Computed values

Crystal, System, Theory, Remark, Result
an intermediate of the gas-phase oxidative addition Ru(acac)2(CO) + HI → RuH(acac)2I(CO), "singlet, with both the old and the new bonds; acac: acetylacetonate", r²SCAN-D4//ωB97X-D3(BJ), not checked against measurements, enthalpy relative to the separated reactants at 298 K -59.0 kJ/mol
reaction Al(hfac)(CH3)2* → Al(hfac)(CH3)* + CH3* on Rh(111), hfac: hexafluoroacetylacetonate, harmonic transition-state theory on r²SCAN+rVV10//rev-vdW-DF2, the same calculation in rev-vdW-DF2 missed its lab check on barriers; the slab's lower magnetic state isn't used, log10 of the reverse reaction rate per site in s⁻¹ at unit coverages and 300 °C 6.9